We ran DFT (r2SCAN) on Sc5ZrRh6 (Cmmm) and found that its a-axis lattice constant is 4.518 Å, its cell parameter along the b axis is 13.56 Å, its c is 6.576 Å, its mass density is 7.693 g/cm3, its average nearest-neighbor distance is 2.784 Å and its shortest nearest-neighbor distance is 2.780 Å.
We ran DFT (r2SCAN) on LaTa6Sn6 (P6/mmm) and found that its a-axis lattice constant is 5.790 Å and its c is 9.616 Å.